formula & system & method & remark & change in adsorption energy from the clean surface (positive if weaker) [eV] \\
\hline
MoCl$_{5}$ adsorbed on (112)-oriented, Si-terminated tetragonal MoSi$_{2}$ after prior adsorption of 6.5 Cl atoms/nm² & 1.24 nm² surface supercell & r2SCAN+rVV10//rev-vdW-DF2 & the same calculation in rev-vdW-DF2 missed its lab check on clean surfaces; the surface itself rearranges; the layer rearranges into a higher form than its reference, and a lower one may exist; an adsorbed state may be short-lived; may include a further rebuilding of the surface; it binds differently on the clean surface & 2.14 \\
C$_{2}$H$_{5}$* on dmbd-precovered Ru(0001) (1.3 dmbd/nm²) & 1.59 nm² cell, dmbd: 2,3-dimethylbutadiene & RPBE//rev-vdW-DF2 & the same calculation in rev-vdW-DF2 missed its lab check on clean surfaces; the clean surface's cell may differ in width & 0.18 \\